monoclinic (P21/c) ZrO2 with Cr on 6.25% of the cation sites and compensating vacancies on 1.56% of the O sites, stress-free, one quasi-random Zr30Cr2O63 cell / r2SCAN+rVV10 / average Bader charge per Cr atom 1.87 e / average Bader charge per Zr atom 2.68 e / average Bader charge per O atom -1.33 e
pristine Pt(111), dichlorobis(cyclopentadienyl)hafnium adsorbed, A = 1.07 nm² per cell / optB88-vdW//r2SCAN+rVV10 (remark: not checked against measurements; a lower, reacted state exists; its electronic state is in doubt) / energy of molecular adsorption, with negative values meaning bound -1.32 eV
bare W(110), reaction Hf(NMe2)4 → Hf(NMe2)3* + NMe2* (Hf(NMe2)4 = tetrakis(dimethylamido)hafnium) at a full inhibitor layer of iodoethane (bound by EtI → C2H4* + I* + ½ H2; 2.7 per nm²), 1.48 nm² cell, gas at 10 Pa / transition-state theory on optB88-vdW//r2SCAN+rVV10 (remark: not checked against measurements; from a constrained structure, not a true saddle; the inhibitors move aside, over an unknown barrier; the top may be a constrained point on the way into the layer; with estimated vibrations) / log10 of the surface reaction rate constant relative to the adsorbed state, k in s⁻¹, T = 250 °C 0.0
B/P co-doped amorphous silica (3 B and 2 P per 14 Si, Si28B6P4O75 supercell), reaction P=O + H2O → P(OH)-OH of one molecule with one P=O bond, at one 1.45 Å P=O bond of the attacked PO4 unit, selected for low transition-state energy, the doubly bonded O bound to 1 P / r2SCAN+rVV10 (remark: this method missed its lab check on reaction energies; the glass is a bond-switching model) / ΔGr (T = 25 °C, pi = 1 bar for every gas) 0.88 eV / ΔGr (T = 400 °C, pi = 1 bar for every gas) 1.52 eV / ΔGr (T = 900 °C, pi = 1 bar for every gas) 2.35 eV
Mo(110), with half a layer of O in threefold hollows (2×1), C atom (bonded to 3 H and C) of intact adsorbed BuOH, coverage 0.89 per nm² / r2SCAN ΔSCF on r2SCAN+rVV10 geometries (remark: not checked against measurements) / initial-state part of the C 1s shift (relative to C bonded to 3 H and C in gaseous BuOH, after adding the adsorbate-free surface's work function) 0.95 eV
hydroxylated α-cristobalite SiO2(101) (single silanols, 4.9 OH/nm²), band of the antisymmetric Ga-C stretch of CH3 bonded to Ga (one mode per cell) at the reacting site after the step O-H* + GaMe3 → O-GaMe2* + CH4, in-plane cell area of 1.6 nm² / rev-vdW-DF2 (remark: such values missed their lab check in r2SCAN+rVV10; the product may have lower forms) / harmonic vibrational frequency 599 cm^-1
tetragonal zirconium dioxide, As on the Zr site / DD-RSH-CAM (remark: this method missed its lab check) / max. stable charge state q 1 e / lowest thermodynamically stable charge state -1 e
tetragonal (P42/nmc) Hf0.5Zr0.5O2 with Er on 12.5% of the cation sites and compensating vacancies on 3.12% of the O sites, stress-free, one quasi-random Hf14Zr14Er4O62 cell / r2SCAN+rVV10 / effective coordination number (ECN) of Er 7.5 / average bond length lav of Er 2.305 Å / effective coordination number (ECN) of Hf 6.7 / average bond length lav of Hf 2.138 Å / effective coordination number (ECN) of Zr 6.9 / average bond length lav of Zr 2.158 Å